First-principles data

[phonons alone in r2SCAN, at 300 K] orthorhombic Hf3MoZn2 (Cmmm, No. 65): mean free path of conduction electrons at 300 K with the r2SCAN meta-GGA = 2.6 nm
[r2SCAN+rVV10] tetragonal Na8Cd (001) (I4/mmm, No. 139): γ_surf = 0.30 J m⁻²
[DFT-r2SCAN] cubic Y3ScO (Pm-3m, No. 221): density ρ = 4.64 g cm⁻³, ΔE vs. competing phases = 97 meV/atom, E_coh = 5.04 eV atom⁻¹, electronic DOS g(EF) = 0.87 per eV per atom
[DFT-HSE06] Ga2GeSe (I-42d): calculated min. direct gap = 1.27 eV
[DFT-r2SCAN] cubic ordered Mg0.75Zn0.25S (P-43m, No. 215): CBM effective mass = 0.27 m_0
[DFT-r2SCAN] cubic HfNb3C4 (100) (Pm-3m, No. 221): γ_surf = 1.59 J m⁻²
[anisotropic Eliashberg theory in r2SCAN] hexagonal KNi2Ga9 (P-62m, No. 189), spin-orbit: if heavy: Tc (anisotropic Eliashberg, r2SCAN, any SOC correction included) = 1.3 K
[r2SCAN+rVV10] rhombohedral CaZnTeS (R3m, No. 160): calculated min. direct gap = 2.19 eV
[DFT-r2SCAN] orthorhombic SrVS3 (131) (Cmc21, No. 36) (remark: may be polar): γ_surf = 0.35 J m⁻²
[DFT-r2SCAN] tetragonal Ta2Ni9Cu (113) (P4/mmm, No. 123): γ_surf = 2.35 J m⁻²
[r2SCAN+rVV10] rhombohedral Sc2O (R-3m, No. 166): magnetic moment = 0.00 μ_B/atom
[DFT-r2SCAN] B2 ScMg (Pm-3m): density ρ = 2.47 g cm⁻³, ΔE vs. competing phases = -4 meV/atom, E_coh = 2.91 eV atom⁻¹, electronic DOS g(EF) = 1.15 per eV per atom
[B3LYP] tetragonal InPS4 (I-4, No. 82): ε(0) = 7.9
[DFT-HSE06] tetragonal Ba3Lu2O6 (I4/mmm, No. 139): calculated min. direct gap = 3.89 eV, calculated band gap including spin-orbit coupling = 3.89 eV, density ρ = 7.18 g cm⁻³, ΔE vs. competing phases = 21 meV/atom
[r2SCAN+DMFT at 600 K with a fixed double counting, paramagnetic, from the conductivity under 0.5 eV] LaYMn4Si4 (P4/mmm), double counting: fixed, bands: r2scan, kelvin: 600, wavelength: 730: effective plasma frequency ωp from the DMFT optical spectral weight below 0.5 eV = 3.03 eV
[DFT-r2SCAN] Li5Cd7 (C2/m): volume per atom = 18.7 Å³ per atom